Calculated properties

Formula	Space group	Case	Theory	Remark	Result	lab value
hexagonal Pd3NbGe2	P63/mmc	-	SOGGA	-	formation energy -0.4 eV/atom	-
Pb3CdS2Se2	R3m	-1.5% biaxial strain in the (11-20) plane	TASK	-	mean electron effective mass 0.27 m_e	-
rhombohedral MnNa2TeO6	R3	nonmagnetic calculation	vdW-DF-cx	doubtful: it includes the strain energy of another functional's geometry	energy relative to the ferromagnetic start 1348 meV per Mn atom	-
Cd3BeS2Te2	Pm	+0.75% biaxial strain in the (001) plane	DFT-PBEsol	-	hole mass (harmonic mean over directions) 0.224 m_e; energy relative to the unstrained cell 0.686 meV/atom; mean in-plane stress, positive in tension 0.690 GPa	-
triclinic Sr2Se3	P-1	-	HISS	-	theoretical smallest direct gap 2.307 eV	-
Fe2PtPd4Ni5	Pm	-	MACE-MPA-0 (machine-learned potential)	-	bulk modulus 187 GPa	-
cubic Zn7Fe	Fm-3m	-	DFT-PBEsol	-	density 8.036 g/cm³; mean distance to the nearest neighbour 2.657 Å; lattice constant a 7.515 Å; mean distance from the Fe site to its 12 nearest neighbours 2.657 Å	Zn7Fe (δ1, P63/mmc): density = 7.25 g/cm³
tetragonal Ga4Cd3PtSr2	P-4m2	-	DFT-HSE06	-	theoretical band gap 0.0 eV	-